Simulation summary

Calculations on hydrogen in an interstitial position (H_i) in Mg2TeSe in Cm with DD-RSH-CAM yield a transition level above valence band (+1/-1) of 1.76 eV and a transition level below conduction band (+1/-1) of 1.99 eV.